Calculated properties

the reaction CH3C(CH3)CHC(CH3)CH3* → Hdmpd* + H* on Ru(10-11), Hdmpd: 2,4-dimethyl-1,3-pentadiene by RPBE//rev-vdW-DF2 (remark: not checked against measurements) => reaction energy relative to isolated adsorbed species, without coadsorbate interactions -0.90 eV
bare Mo(110), reaction [C2H5O]* + Ru(tmm)(CO)3 → [C2H5O]Ru(tmm)(CO)2* + CO (Ru(tmm)(CO)3 = tricarbonyl(trimethylenemethane)ruthenium) at a full inhibitor layer of ethanol (bound by EtOH → C2H5O* + ½ H2; 5.9 per nm²), less one molecule per cell,, 1.54 nm² cell by optB88-vdW//r²SCAN+rVV10 (remark: not checked against measurements; the reference layer relaxed to a lower form) => overall reaction energy, separated reactants to separated products -0.23 eV